Calculations on Ta4InSiC2 (P-6m2) with DFT-r2SCAN yield an imaginary dielectric function ε2 (interband only) at 0.5 eV of 43, an imaginary dielectric function ε2 (interband only) at 0.75 eV of 45, an imaginary dielectric function ε2 (interband only) at 1 eV of 29, an imaginary dielectric function ε2 (interband only) at 1.25 eV of 39, an imaginary dielectric function ε2 (interband only) at 1.5 eV of 25 and an imaginary dielectric function ε2 (interband only) at 2 eV of 20. With DFT-r2SCAN, we obtain for tetragonal Sr₄CaGe₃ (I4/mcm) an imaginary dielectric function ε2 (interband only) at 3 eV of 11 and an imaginary dielectric function ε2 (interband only) at 5 eV of 5.1.